First-principles data

At the r2SCAN+rVV10 level, the band of the O-H stretch of OH bonded to Hf and Si (one mode per cell) at the reacting site after the step Hf-O-H* + SiCl4 → Hf-O-SiCl3* + HCl (earlier: HfCl4 binds at O-H and loses Cl as HCl, then H2O replaces the grafted group's Cl with OH, releasing HCl (three times)) on Q³ α-cristobalite SiO2(101) surface (4.9 SiOH nm⁻²) (lateral cell size 1.6 nm²) (remark: not checked against measurements; the product may have lower forms) shows an infrared band strength per cell for out-of-plane polarisation of 11 km/mol.
At the DFT-PBEsol level, the band of the Ge-H stretch of GeH bonded to Si (one mode per cell) at the reacting site after the step GeH3* → GeH* + H2(g) (at two bonded surface atoms (Si-GeH3 and Si-H)) on H/Si(110) (H-capped everywhere but the reacting site) (lateral cell size 1.3 nm²) (remark: not checked against measurements; the product may have lower forms; rough, from few k-points) shows an in-plane IR intensity per cell (x + y) of 360 km/mol.